Calculated properties

We ran r2SCAN on an In atom (with a share of the trapped electrons; neighbours O at 2.09, 2.11, 2.23 and 2.39 Å; nearest metal In at 2.87 Å; 3.2 Å from the defect) at interstitial H (charge -1; as a hydroxyl; nearest metals Ga at 2.3 Å, Zn at 2.6 Å, In at 2.8 Å, In at 2.8 Å and Zn at 2.9 Å) in low-density a-InGaZnO4 model with ρ = 5.53 g·cm⁻³ (remark: not checked against measurements; a learned potential made the glass; it may ionize in a larger cell; metals trap two of the electrons, and in HSE06 such forms are almost never as stable as charge +1; includes a lasting rearrangement of the glass; without the cell's charged background, about 0.2 eV higher per unit of positive charge; with the core hole its sign may differ) and found that its initial-state ΔBE(In 1s) vs. the In mean in the defect-free film is 0.08 eV and its In 1s binding energy shift in the initial-state approximation, relative to the same atom without the defect is 0.03 eV.